Simulation summary

With ωB97M-V//ωB97X-D3(BJ), we obtain for gaseous TeH(NEt2) (name: (diethylamido)hydridotellurium) a Te 5p contribution to the orbital from which the electron is removed in vertical ionisation of 91 % and an RMS radius of the orbital vacated by vertical ionization of 1.7 Å.
With r2SCAN+rVV10//rev-vdW-DF2, we obtain for MoO3 adsorbed on Mo(321) (cell cross-section 1.11 nm^2) (remark: not checked against measurements) a mean adsorption energy per adsorbate at 0.9 per nm² (negative values mean binding) of -7.98 eV, a mean adsorption energy per adsorbate at 3.6 per nm² (negative values mean binding) of -8.17 eV, a mean adsorption energy per adsorbate at 7.2 per nm² (negative values mean binding) of -6.31 eV and a mean adsorption energy per adsorbate at 8.1 per nm² (negative values mean binding) of -5.93 eV.